DFT results

monoclinic hafnium dioxide (space group P21/c), In-for-Hf substitution next to a Ta-for-Hf substitution (In_{Hf}–Ta_{Hf}), charge -1, spin 1/2, about C1 symmetry, nucleus: Hf with 7 O at 2.04 to 2.24 Å, 3.41 Å from the atom with the most spin
functional: DFT-HSE06
net unpaired spin inside the atomic Voronoi polyhedron: 0.008 electrons
s-orbital spin population in the atom's PAW sphere: 0.001 electrons
d contribution to the site's PAW-sphere spin magnetisation: 0.007 electrons